Computed values

r²SCAN+rVV10 run on K3 Li1 Pa2 S6 (C2/m, monoclinic) finished: maximum sphere-projected spin moment = 0.92 μ_B
r²SCAN+U run on Cu3Cr4O12 (Im-3) finished: maximum sphere-projected spin moment = 1.86 μ_B
DFT-r2SCAN run on Li8USe6 (R-3) finished: maximum sphere-projected spin moment = 2.00 μ_B
DFT-r2SCAN run on Al1 C1 Cr1 Y2 (P4/mmm, tetragonal) finished: maximum sphere-projected spin moment = 2.28 μ_B
r²SCAN+U run on Ni1 O8 Pb2 Pu1 (Cmmm, orthorhombic) finished: maximum sphere-projected spin moment = 2.11 μ_B
DFT-r2SCAN run on Ni1 S6 Ta3 (P6₃22, hexagonal) finished: maximum sphere-projected spin moment = 1.19 μ_B, avg. spin splitting (VBM − 1 eV to VBM) = 0.027 eV, mean spin splitting ⟨ΔE_s⟩ of the empty bands (lowest 1 eV) = 0.012 eV, maximum current spin polarization = 0.0 %, ΔE (lowest non-altermagnetic order minus lowest altermagnetic order) = 4.9 meV per magnetic atom
DFT-r2SCAN run on Mo2 Ni1 Pd8 (C2/m, monoclinic) finished: maximum sphere-projected spin moment = 1.07 μ_B
DFT-r2SCAN run on Ca1 Ga4 V2 (I4/mmm, tetragonal) finished: maximum sphere-projected spin moment = 2.00 μ_B
DFT-r2SCAN run on Al2 Ir3 V1 (P4/mmm, tetragonal) finished: maximum sphere-projected spin moment = 0.85 μ_B
r²SCAN+U run on Al1 Mo1 O4 (Cmmm, orthorhombic) finished: maximum sphere-projected spin moment = 0.52 μ_B
DFT-r2SCAN run on Al10 Hf1 Mn2 (Cmcm, orthorhombic) finished: maximum sphere-projected spin moment = 2.08 μ_B, ΔE (lowest non-altermagnetic order minus lowest altermagnetic order) = -27 meV per magnetic atom
r²SCAN+U run on B12 Cu2 Na2 O21 (C2/c, monoclinic) finished: maximum sphere-projected spin moment = 0.74 μ_B, ΔE (lowest non-altermagnetic order minus lowest altermagnetic order) = -11 meV per magnetic atom
r²SCAN+U run on HgInUBr6 (P-31c) finished: maximum sphere-projected spin moment = 1.36 μ_B
r²SCAN+rVV10 run on S1 Se3 U2 (C2/m, monoclinic) finished: maximum sphere-projected spin moment = 1.99 μ_B
r²SCAN+U run on Ag1 F5 V1 (C2/c, monoclinic) finished: maximum sphere-projected spin moment = 0.78 μ_B, avg. spin splitting (VBM − 1 eV to VBM) = 0.005 eV, mean spin splitting ⟨ΔE_s⟩ of the empty bands (lowest 1 eV) = 0.008 eV, ΔE (lowest non-altermagnetic order minus lowest altermagnetic order) = 0.0 meV per magnetic atom
r²SCAN+U run on K2 Np2 O7 Sr1 (I4/mmm, tetragonal) finished: maximum sphere-projected spin moment = 1.73 μ_B, avg. spin splitting (VBM − 1 eV to VBM) = 0.023 eV, mean spin splitting ⟨ΔE_s⟩ of the empty bands (lowest 1 eV) = 0.025 eV, ΔE (lowest non-altermagnetic order minus lowest altermagnetic order) = 0.0 meV per magnetic atom